Calculated properties

## YSc3Pd8Sn4 in R-3m
r2SCAN results
colour parameter L*: 72
redness (a*): 6
b*: 12
C* (CIELAB color): 14

## Ga<sub>3</sub>IrMg<sub>2</sub> in No. 166
r2SCAN results
colour parameter L*: 82
redness (a*): -1
b*: 8
C* (CIELAB color): 8

## Ca2Au5Sn in I4mm
r2SCAN results
colour parameter L*: 88
redness (a*): -1
b*: 2
C* (CIELAB color): 2

## Al<sub>16</sub>Mg<sub>13</sub> in No. 217
r2SCAN results
colour parameter L*: 94
redness (a*): 0.00
b*: 0.00
C* (CIELAB color): 1